First-principles data

- ScGaAlN3 (P3m1): WC calculated band gap 1.3 eV
- AlSiP (#156), uniaxial strain ε = -4.5% along [0001]: r2SCAN lattice constant a 3.896 Å, lattice constant c 9.091 Å, density 2.392 g/cm³, mean distance to the nearest neighbour 2.302 Å, shortest distance from Al to its first shell of neighbours 2.299 Å, longest distance from Al to its first shell of neighbours 2.403 Å
- YCu (#194), at the lattice parameters of YPt: HSE06 calculated band gap 0.0 eV; vs experimental value: unstrained YCu (B2 (CsCl type), Pm-3m): band gap 0 eV (a metal, no gap)
- YBS3 (#12), ε_biax = +2.25% in the (001) plane: HSE06 calculated smallest direct gap 2.478 eV, energy relative to the unstrained cell 7.951 meV/atom, mean in-plane stress, positive in tension 3.116 GPa